Task: estimate the SevenNet-0 (machine-learned potential) result for AgCo (space group P$\bar{6}$m2) (ε = -3.6% along [11$\bar{2}$0], all other strain components zero).
Answer: E$_{strain}$ 15.61 meV/atom and uniaxial tensile stress (negative in compression) -10.42 GPa

Q: What does PW91 give for rock-salt scandium nitride (+3.6% (001) biaxial strain)?
A: The E$_{strain}$ is 34.95 meV/atom and the ⟨σ$_∥$⟩ (tension positive) is 12.53 GPa.

Task: estimate the PET-MAD-S 1.6 (machine-learned potential) result for ordered Ga$_{0.5}$Al$_{1.5}$O$_3$ (space group R3) (uniaxial strain ∥ [0001]: +3%).
Answer: E$_{strain}$ 9.637 meV/atom and uniaxial tensile stress (negative in compression) 11.59 GPa

Q: What does PET-OMat-S (machine-learned potential) give for Fe$_3$Li$_3$NbO$_8$ (space group R$\bar{3}$m) (uniaxial strain ∥ [0001]: -0.75%)?
A: The E$_{strain}$ is 0.215 meV/atom and the uniaxial tensile stress (negative in compression) is -0.887 GPa.

Task: estimate the PET-OMat-S+D3(BJ) (machine-learned potential) result for S$_3$SeSnTi (space group P3m1) (-3% (0001) biaxial strain).
Answer: E$_{strain}$ 18.64 meV/atom and ⟨σ$_∥$⟩ (tension positive) -4.852 GPa

Task: estimate the MACE-MPA-0 (machine-learned potential) result for CrHfZr$_2$ (space group Pmmm) (-3% (010) biaxial strain).
Answer: E$_{strain}$ 15.16 meV/atom and ⟨σ$_∥$⟩ (tension positive) -3.926 GPa

Q: What does GGA-PBE give for W3MoO12 (space group Amm2) (-1.2% uniaxial strain along [010])?
A: The E$_{strain}$ is 1.446 meV/atom and the uniaxial tensile stress (negative in compression) is -2.563 GPa.

Task: estimate the PET-OMat-S (machine-learned potential) result for stannite-type Cu$_2$GeTe$_4$Zn (uniaxial strain ∥ [001]: +1.5%).
Answer: E$_{strain}$ 0.764 meV/atom and uniaxial tensile stress (negative in compression) 0.593 GPa

Task: estimate the PET-OMat-S (machine-learned potential) result for CaMnSSe (space group Cm) (uniaxial strain ∥ [100]: -0.8%).
Answer: E$_{strain}$ 0.296 meV/atom and uniaxial tensile stress (negative in compression) -0.574 GPa

Q: What does MACE-MPA-0 (machine-learned potential) give for B$_2$CoMn (space group Pmn2$_1$) (uniaxial strain ∥ [100]: -0.8%)?
A: The E$_{strain}$ is 0.392 meV/atom and the uniaxial tensile stress (negative in compression) is -2.023 GPa.

Q: What does GFN1-xTB (tight binding) give for ordered In$_{0.5}$Ga$_{0.5}$N (space group Pmc2$_1$) (uniaxial strain ∥ [010]: -0.75%)?
A: The E$_{strain}$ is 0.276 meV/atom and the uniaxial tensile stress (negative in compression) is -0.780 GPa.

Task: estimate the PET-MAD-S 1.6+D3(BJ) (machine-learned potential) result for PtS$_4$Zr (space group P2/m) (uniaxial strain ∥ [010]: +1.5%).
Answer: E$_{strain}$ 2.157 meV/atom and uniaxial tensile stress (negative in compression) 2.218 GPa

Task: estimate the GGA-PBE result for ordered CdTe$_{0.5}$Se$_{0.5}$ (space group P$\bar{4}$m2) (-3% (001) biaxial strain).
Answer: E$_{strain}$ 8.172 meV/atom and ⟨σ$_∥$⟩ (tension positive) -1.325 GPa

Task: estimate the rigid-ion Morse (force field) result for ordered Mg$_{0.5}$Zn$_{0.5}$O (space group P3m1) (ε = +3% along [11$\bar{2}$0], all other strain components zero).
Answer: E$_{strain}$ 6.113 meV/atom and uniaxial tensile stress (negative in compression) 5.399 GPa

Task: estimate the GGA-PBEsol result for Ba$_2$O$_6$SnZr (space group P4/mmm) (uniaxial strain ∥ [100]: +1%).
Answer: E$_{strain}$ 1.044 meV/atom and uniaxial tensile stress (negative in compression) 2.534 GPa

Task: estimate the GGA-PBE result for K3Na2Cl5 (space group Immm) (+1% uniaxial strain along [010]).
Answer: E$_{strain}$ 0.343 meV/atom and uniaxial tensile stress (negative in compression) 0.361 GPa